Simulation summary

We ran r2SCAN+rVV10 with independent particles and r2SCAN+rVV10's gap, where absorption reaches 1 per μm on orthorhombic CsHgTe3Y (Cmcm) (gap: own, wavelength: 2000, thickness: 500) and found that its absorption onset (α = 1 μm⁻¹) is 1.52 eV.
We ran r2SCAN with independent particles and HSE06's gap, where absorption reaches 1 per μm on hexagonal Al4Mo3O16Zn4 (P63mc) and found that its absorption onset (α = 1 μm⁻¹) is 3.02 eV.
We ran r2SCAN with independent particles and HSE06's gap, where absorption reaches 1 per μm on CaCd(SeCN)4 (P-1) (gap: HSE06, wavelength: 589, thickness: 500) (remark: by direct transitions alone, 0.18 eV above the indirect gap) and found that its absorption onset (α = 1 μm⁻¹) is 4.12 eV.
We ran r2SCAN+rVV10 with independent particles and HSE06's gap, where absorption reaches 1 per μm on orthorhombic K4SeTe3Zr (Pnma) and found that its absorption onset (α = 1 μm⁻¹) is 3.17 eV.
We ran an independent-particle absorption spectrum (r2SCAN, shifted to HSE06's gap) on triclinic ordered SbOBr0.5Cl0.5 (P-1) and found that its absorption onset (α = 1 μm⁻¹) is 3.50 eV, its high-frequency dielectric constant ε_∞ in the independent-particle approximation is 4.24, its constringence is 17.0, its variation of the optical absorption onset with polarisation is 0.87 eV, its birefringence at a wavelength of 350 nm is 0.767 and its index of refraction at 350 nm is 2.48.
When rhombohedral Ag3Na3Sb2 (R-3m) (gap: HSE06, wavelength: 589, thickness: 500) is calculated with PBE with independent particles and HSE06's gap, where absorption reaches 1 per μm (remark: by direct transitions alone, 0.30 eV above the indirect gap), the absorption onset (α = 1 μm⁻¹) is 1.04 eV.
We ran r2SCAN with independent particles and optB86b-vdW's gap, where absorption reaches 1 per μm on TeSe (P3121) (remark: by direct transitions alone, 0.25 eV above the indirect gap) and found that its absorption onset (α = 1 μm⁻¹) is 0.43 eV.
We ran an independent-particle absorption spectrum (r2SCAN, shifted to HSE06's gap) on rhombohedral potassium dichloroiodate (KICl2) (R-3m) (remark: by direct transitions alone, 0.52 eV above the indirect gap) and found that its absorption onset (α = 1 μm⁻¹) is 3.66 eV.
We ran r2SCAN+rVV10 with independent particles and HSE06's gap, where absorption reaches 1 per μm on beta-tetraphosphorus pentasulfide and found that its absorption onset (α = 1 μm⁻¹) is 3.19 eV.
When tetragonal In2LiS2Sb (I-4m2) (gap: HSE06, wavelength: 589, thickness: 500) is calculated with r2SCAN with independent particles and HSE06's gap, where absorption reaches 1 per μm, the absorption onset (α = 1 μm⁻¹) is 0.73 eV.
We ran r2SCAN+rVV10 with independent particles and HSE06's gap, where absorption reaches 1 per μm on hexagonal CsSbZn (P63/mmc) (remark: by direct transitions alone, 0.13 eV above the indirect gap) and found that its absorption onset (α = 1 μm⁻¹) is 1.25 eV.
When monoclinic Li2Te3Ti (C2/m) (gap: HSE06, wavelength: 589, thickness: 500) is calculated with r2SCAN with independent particles and HSE06's gap, where absorption reaches 1 per μm (remark: by direct transitions alone, 0.22 eV above the indirect gap), the absorption onset (α = 1 μm⁻¹) is 0.83 eV.
We ran r2SCAN with independent particles and HSE06's gap, where absorption reaches 1 per μm on hexagonal barium titanate (remark: 0.34 eV above the gap) and found that its absorption onset (α = 1 μm⁻¹) is 3.66 eV.
When Ca2CuPBr2 (P63/mmc) is calculated with r2SCAN+rVV10 with independent particles and HSE06's gap, where absorption reaches 1 per μm (remark: by direct transitions alone, 0.72 eV above the indirect gap), the absorption onset (α = 1 μm⁻¹) is 2.53 eV.
We ran r2SCAN with independent particles and HSE06's gap, where absorption reaches 1 per μm on monoclinic AgBaO3Y (C2/m) and found that its absorption onset (α = 1 μm⁻¹) is 2.39 eV.
We ran r2SCAN+rVV10 with independent particles and HSE06's gap, where absorption reaches 1 per μm on orthorhombic AgBaTe3Y (Cmcm) (remark: by direct transitions alone, 0.42 eV above the indirect gap) and found that its absorption onset (α = 1 μm⁻¹) is 1.78 eV.
When AcCl3 (P63/m) (gap: HSE06, wavelength: 589, thickness: 500) is calculated with r2SCAN+rVV10 with independent particles and HSE06's gap, where absorption reaches 1 per μm, the absorption onset (α = 1 μm⁻¹) is 6.91 eV.
When tetragonal Na3SbS4 (P-421c) is calculated with r2SCAN with independent particles and HSE06's gap, where absorption reaches 1 per μm (remark: 0.39 eV above the gap), the absorption onset (α = 1 μm⁻¹) is 3.51 eV.
When RbZn4As3 (P4/mmm) is calculated with r2SCAN+rVV10 with independent particles and r2SCAN+rVV10's gap, where absorption reaches 1 per μm, the absorption onset (α = 1 μm⁻¹) is 1.38 eV.
We ran an independent-particle absorption spectrum (r2SCAN, shifted to HSE06's gap) on orthorhombic ordered K0.4Na0.6AuH3 (Fmmm) (remark: by direct transitions alone, 0.08 eV above the indirect gap) and found that its absorption onset (α = 1 μm⁻¹) is 1.52 eV.
When Ba2HfSbO6 (Cmmm) (gap: HSE06, wavelength: 589, thickness: 500) is calculated with r2SCAN with independent particles and HSE06's gap, where absorption reaches 1 per μm (remark: by direct transitions alone, 0.40 eV above the indirect gap), the absorption onset (α = 1 μm⁻¹) is 2.69 eV.
We ran r2SCAN+rVV10 with independent particles and r2SCAN+rVV10's gap, where absorption reaches 1 per μm on rhombohedral BeK4P2 (R-3m) (remark: by direct transitions alone, 0.77 eV above the indirect gap) and found that its absorption onset (α = 1 μm⁻¹) is 2.30 eV.
We ran r2SCAN+rVV10 with independent particles and HSE06's gap, where absorption reaches 1 per μm on orthorhombic Br3InMg (Cmcm) (remark: by direct transitions alone, 0.50 eV above the indirect gap) and found that its absorption onset (α = 1 μm⁻¹) is 3.84 eV.
When rhombohedral GaOSbSr (R3m) is calculated with r2SCAN with independent particles and r2SCAN's gap, where absorption reaches 1 per μm (remark: by direct transitions alone, 0.10 eV above the indirect gap), the absorption onset (α = 1 μm⁻¹) is 1.44 eV.